Simulation summary

Within r2SCAN, NiAuSb$_2$ in Pnnm is found to have a mean atomic volume of 20.6 Å³ per atom.
Li$_3$VS$_4$ in P$\bar{4}$3m was studied in DD-r²SCANH, where its theoretical energy band gap equals 4.41 eV.